Calculated properties

Ge(100) 2×1 with both atoms of every dimer bearing one H, after 1.6 HF per nm² have adsorbed, 1.28 nm² surface cell | RPBE//r²SCAN+rVV10 (remark: a rebuilt layer, which a real surface needn't reach; r2SCAN+rVV10 missed its lab check on level shifts) | ΔV_vac relative to the unmodified surface, referenced to the bulk-like potential in the slab interior 0.33 eV
(11-20) face of 4H-SiC, initially bare, after uptake of 14.9 H per square nanometre, 1.07 nm² surface cell | HSE06//r²SCAN+rVV10 (remark: r2SCAN+rVV10 missed its lab check on level shifts) | ΔV_vac relative to the unmodified surface, referenced to the bulk-like potential in the slab interior -0.91 eV
1L-MoS2 after adsorption of 2.9 H/nm², 1.40 nm² surface cell | rev-vdW-DF2//r²SCAN+rVV10 (remark: a rebuilt layer, which a real surface needn't reach) | ΔV_vac relative to the unmodified surface, referenced to the bulk-like potential in the slab interior -0.41 eV
fluorinated anatase TiO2(101), with 5.2 terminal F and 5.2 bridging F per nm², after adsorbing 5.2 HF per nm², 1.16 nm² surface cell | RPBE//r²SCAN+rVV10 (remark: a rebuilt layer, which a real surface needn't reach) | ΔV_vac relative to the unmodified surface, referenced to the bulk-like potential in the slab interior -0.37 eV
a rearranged form of bare monoclinic ZrO2(001), after adsorbing 2.8 HF per nm², 1.07 nm² cell | RPBE//r²SCAN+rVV10 (remark: a rebuilt layer, which a real surface needn't reach) | ΔV_vac relative to the unmodified surface, referenced to the bulk-like potential in the slab interior -0.34 eV
β-Si3N4(10-10) with 4.5 NH2 and 4.5 NH per nm², after adsorbing 3.0 HCl per nm², 1.32 nm² cell | HSE06//r²SCAN+rVV10 | ΔV_vac relative to the unmodified surface, referenced to the bulk-like potential in the slab interior 1.51 eV
initially bare tetragonal SrTiO3(001), SrO-ended, after replacing 5.0 O per nm² by 2 F each, 1.21 nm² cell | rev-vdW-DF2//r²SCAN+rVV10 (remark: a rebuilt layer, which a real surface needn't reach) | ΔV_vac relative to the unmodified surface, referenced to the bulk-like potential in the slab interior 1.93 eV
diamond(100)-(2×1), with one H on each dimer atom, after replacing 11.9 H per nm² by F, 1.01 nm² surface cell | HSE06//r²SCAN+rVV10 (remark: r2SCAN+rVV10 missed its lab check on level shifts) | ΔV_vac relative to the unmodified surface, referenced to the bulk-like potential in the slab interior 3.49 eV
a rearranged form of amorphous SiO2 with free OH, after adsorbing 5.5 HCl per nm², 1.45 nm² cell | rev-vdW-DF2//r²SCAN+rVV10 (remark: a rebuilt layer, which a real surface needn't reach; one patch of a glass that a learned potential made) | ΔV_vac relative to the unmodified surface, referenced to the bulk-like potential in the slab interior 0.73 eV
GaN(10-10), with one OH on each top Ga and one H on each top N, after adsorbing 8.1 HF per nm², 0.99 nm² cell | rev-vdW-DF2//r²SCAN+rVV10 (remark: a rebuilt layer, which a real surface needn't reach) | ΔV_vac relative to the unmodified surface, referenced to the bulk-like potential in the slab interior -1.14 eV
initially bare α-MoO3(010) slab carrying 3.1 adsorbed HBr per nm², 1.29 nm² surface cell | r²SCAN+rVV10 (remark: a rebuilt layer, which a real surface needn't reach; the slab may be too thin) | ΔV_vac relative to the unmodified surface, referenced to the bulk-like potential in the slab interior -0.39 eV
HBr-adsorbed rutile GeO2(110) (surface density 3.7 HBr nm⁻², no preadsorbed species), 1.07 nm² surface cell | RPBE//r²SCAN+rVV10 (remark: sensitive to the slab's thickness) | ΔV_vac relative to the unmodified surface, referenced to the bulk-like potential in the slab interior -0.20 eV